| compound | space group | case | functional | remark | result |
|---|---|---|---|---|---|
| SrSnO3 | #74 | +2.4% uniaxial deformation along [010] | PBEsol+D3(BJ) | doubtful | hole conductivity effective mass (directional harmonic mean) 1.764 m0 |
| Sr2YNbO6 | P21/c | at 8 GPa | DFT-r2SCAN | doubtful | hole conductivity effective mass (directional harmonic mean) 3.048 m0 |
| Pb2ZnWO6 | #225 | - | TASK | doubtful | hole conductivity effective mass (directional harmonic mean) 0.744 m0 |
| C20H16 | #2 | at 4.5 gigapascals | DFT (LDA) | doubtful | hole conductivity effective mass (directional harmonic mean) 2.166 m0 |
| W2Mo2SSe7 | P3m1 | +1.5% biaxial strain in the (0001) plane | rev-vdW-DF2 | - | hole conductivity effective mass (directional harmonic mean) 1.038 m0; energy difference ΔE with respect to the unstrained lattice 6.018 meV per atom; avg. in-plane stress (+ = tension) 3.213 GPa |
| PbAg2C2O6 | #147 | lattice fixed to that of CaAg2C2O6 | mBEEF | - | hole conductivity effective mass (directional harmonic mean) 3.996 m0 |
| FrRbNaSb | #164 | - | LAK | doubtful | hole conductivity effective mass (directional harmonic mean) 3.066 m0 |
| PbTiAs2O8 | #12 | +4.5% (010) biaxial strain, out-of-plane dimension fixed | vdW-DF2 | doubtful | hole conductivity effective mass (directional harmonic mean) 2.458 m0 |
| CoPO | #198 | - | DFT-r2SCAN | - | hole conductivity effective mass (directional harmonic mean) 2.392 m0; arithmetic mean of the Voigt and Reuss shear moduli 115.5 GPa; Young's modulus (Voigt–Reuss–Hill average) 286.1 GPa; C11 407.8 GPa; C12 69.83 GPa |
| Cu2SiSe3 | #9 | biaxially strained by +0.75% in the (010) plane | DFT-PBEsol | doubtful: the gap is so narrow that the bands may be inverted | hole conductivity effective mass (directional harmonic mean) 0.290 m0 |
| α-NiMoO4 | C2/m | +2.4% biaxial strain in the (001) plane, other dimensions held | DFT-r2SCAN | doubtful | hole conductivity effective mass (directional harmonic mean) 4.316 m0 |
| BaNiO3 | #186 | biaxially strained by +1% in the (10-10) plane | DFT-r2SCAN | - | hole conductivity effective mass (directional harmonic mean) 2.097 m0 |
| Cs2PtF6 | #164 | - | SCAN | doubtful | hole conductivity effective mass (directional harmonic mean) 7.248 m0 |
| Na2ZnSnSe4 | #121 | - | LMBJ | - | hole conductivity effective mass (directional harmonic mean) 0.804 m0 |
| C6H2B2Cl2O4 | P-1 | - | HSE06+D3 | doubtful | hole conductivity effective mass (directional harmonic mean) 2.428 m0 |
| ScInGaAlAs4 | #6 | - | AM05 | - | hole conductivity effective mass (directional harmonic mean) 0.143 m0 |